Ga2SeSi in I-42d was studied in PBEsol, where its electron effective mass equals 0.07 m_e.

Within r2SCAN, Bi2O2S3Sr2 in C2/m is found to have an electron effective mass of 0.42 m_e.

Within PBEsol, B2Ba2CaSe6 in C2/m (remark: doubtful) is found to have an electron effective mass of 0.84 m_e.

Within HISS, a nanosheet of ordered HfS0.5Se1.5 in Pmn21 (2L) is found to have an electron effective mass of 0.36 m_e.

RbLiZnS2 in I-4m2 was studied in PBEsol (remark: doubtful: it relaxed to a cell whose proportions differ from the given one's by over 8%), where its electron effective mass equals 0.25 m_e.

Within HSE06, Al10As8BiP in P-4 is found to have an electron effective mass of 0.29 m_e.

Within r2SCAN, NaHgPS4 in I-4 is found to have an electron effective mass of 0.49 m_e.

Within rev-vdW-DF2, SiSTe in P21/c is found to have an electron effective mass of 0.56 m_e.

Within PBEsol, ClFH8N2 in F-43m is found to have an electron effective mass of 0.43 m_e.

RbK2ReO4 in I-4 was studied in LDA (remark: doubtful), where its electron effective mass equals 3.10 m_e.

Within rVV10, a nanosheet of ordered MoSSe0.5Te0.5 in C2/m (3L) is found to have an electron effective mass of 0.63 m_e.

Within MGGAC, AlInMgTe4 in Ama2 (remark: doubtful) is found to have an electron effective mass of 0.45 m_e.

LiH3O2 in C2/m was studied in HSE06+D3, where its electron effective mass equals 0.55 m_e.

SrInAlTe4 in P4/nbm was studied in r2SCAN, where its electron effective mass equals 0.24 m_e.

Within vdW-DF-cx, Bi2Sb2Sc2Te9 in Cm (remark: doubtful: differences from other cells or methods may come from unequal k-meshes, smearings or other settings) is found to have an electron effective mass of 0.93 m_e.

Within r2SCAN+D3(BJ), Hg2SrZnO4 in P2/m is found to have an electron effective mass of 0.49 m_e.

Cl6IrMgRb in P312 was studied in PBEsol (remark: doubtful), where its electron effective mass equals 5.37 m_e.

Within HSE06+D3(BJ), Te2AsPS in C2/m is found to have an electron effective mass of 0.14 m_e.

Within mTASK, STeW in Pm is found to have an electron effective mass of 0.55 m_e.

Within rVV10, a nanosheet of Cr2MnO8 in P-3 (2L) is found to have an electron effective mass of 1.48 m_e.

Sr2SO5 in C2 was studied in PBEsol, where its electron effective mass equals 1.35 m_e.

HfMoO4 in I41/amd was studied in HISS, where its electron effective mass equals 1.02 m_e.

Within HLE16, Ca2CsIO6 in R3 is found to have an electron effective mass of 1.82 m_e.

BInN2 in I-42d was studied in r2SCAN, where its electron effective mass equals 0.32 m_e.